First-principles data

Compound  Space group  Method  Bulk modulus B0 [GPa]
Si3CSn2  Imm2, orthorhombic  HSE03  89
Ca4P2ClI  R-3m  hybrid DFT (HSE06)  36
La4As  Pm-3m, cubic  SevenNet-0 (machine-learned potential)  38
BaLa  P-6m2  DFT-PBEsol  16
Ti2MoAu  Fm-3m, cubic  EAM (force field)  147
KRbIn2As2O  Cm, monoclinic  SevenNet-l3i5+D3(BJ) (machine-learned potential)  24
HfZrSb  C2/c  DFT-PBEsol  121
ZrTiZnN  P2/m, monoclinic  DFT-PBEsol  136
Ru2GeSn  P4/mmm, tetragonal  PET-OMat-S (machine-learned potential)  182
Hg2Cd3SSe4  Imm2, orthorhombic  PET-OMat-S (machine-learned potential)  45
LaAlS2  P21/m, monoclinic  DFT-PBEsol  70
Y6Zn2AlIn3  I4mm, tetragonal  PET-OMat-S (machine-learned potential)  59
LaRh2GaGe  I4mm, tetragonal  PET-OMAD-S (machine-learned potential)  111
Nb2VAlN2  Imm2, orthorhombic  DFT-PBEsol  209
FeBiTe  P21/c  PBE0  93
Al3As2Sb  P31m, trigonal  PET-OMat-S (machine-learned potential)  60